{"compound": "SrTeO3", "space_group": "R-3, No. 148", "method": "Boltzmann equation in r2SCAN", "share of the lattice thermal conductivity that is tunnelling between modes at 300 K by the Boltzmann equation in r2SCAN [%]": 39.51, "ratio of the best direction's lattice thermal conductivity to the worst's at 300 K by the Boltzmann equation in r2SCAN": 1.18, "lattice thermal conductivity in its worst direction at 300 K by the Boltzmann equation in r2SCAN [W/(m K)]": 0.87, "mean width of the phonons, as a share of their frequency, at 300 K by the Boltzmann equation in r2SCAN [%]": 5.47, "mean lattice thermal conductivity in r2SCAN at 300 K [W/(m K)]": 0.924}